Simulation summary

Compound & Space group & Theory & Result \\
\hline
LuAg4Zn2 & I4/mmm & DFT-r2SCAN & frequency of the lowest-lying optical mode 60 1/cm; maximum phonon frequency ω$_{max}$ at the Gamma point (no NAC) 207 1/cm; vibrational frequency of Lu with all other atoms fixed 79 1/cm \\
MoMnGe & F$\bar{4}$3m & DFT-r2SCAN & magnetic moment per atom 0.3 μB/atom \\
Rb$_4$(TeO$_3$)Te & P3m1 & DFT-r2SCAN & calculated Kane energy parameter of the lowest vertical band-to-band transition 0.50 eV \\
TlAuZrTe$_3$ & Cmc2$_1$ & DFT-r2SCAN & formation energy from the elements -0.6 eV atom⁻¹ \\
ScThS$_3$ & Cmcm & r2SCAN+rVV10 & energy width of the hyperbolic regime 0.12 eV; chroma 12; color coordinate L* 47; a* value 1; b* -12; lowest plasma energy ħω_p over all polarisations 1.50 eV \\
TaSiTe & P4/nmm & r2SCAN+rVV10 & average volume per atom 21 Å³/atom \\
Lu$_2$SiI$_2$ & R$\bar{3}$m & rev-vdW-DF2 & density ρ 6.94 g/cm^3; formation energy ΔE$_{cp}$ relative to the most competing phases -15 meV atom⁻¹; density of states at the Fermi energy 0.12 per eV per atom \\
LaTh$_2$ & P$\bar{3}$m1 & DFT-r2SCAN & magnetic moment per atom 0.0 μB/atom \\